First-principles data

clean Pd(111), surface Pd atom (bonded to H and 9 Pd, and to Si of the adsorbate; 0.1 Å above the adsorbate-free surface's top heavy atom) beside reacted SiHCl3 (split into Cl3Si (on Pd) and H (on Pd)), areal coverage of 0.95 per square nanometer
functional: r2SCAN+rVV10
remark: other products may be lower
d_Pd-H: 1.84 angstrom
shortest Pd–Pd bond: 2.74 angstrom
longest Pd–Pd bond: 2.85 angstrom
surface–adsorbate Pd–Si bond length: 2.47 angstrom